First-principles data

According to r2SCAN, Sc2ZnAl3 [#194] has an average Bader volume per Sc atom of 12.8 Å³, an average Bader volume per Zn atom of 22.1 Å³ and an average Bader volume per Al atom of 19.3 Å³.

At the r2SCAN+rVV10 level, Mg4ZnO4(OH)2 [#164] shows a calculated band-gap energy of 4.06 eV.

According to r2SCAN, Ba3MgRu2O9 [#164] has an avg. spin mag. moment per Ru (own + induced) of 2.68 μ_B.

According to r2SCAN, CuNiTe3 [#36] has a volume per atom of 22.3 Å³/atom.